We ran DFT-r2SCAN on ordered Mn2In0.5Al0.5 [No. 65] and found that its near-Fermi-level density of states (DOS, window half-width ≈ 0.2 eV) is 0.927 states/eV per atom.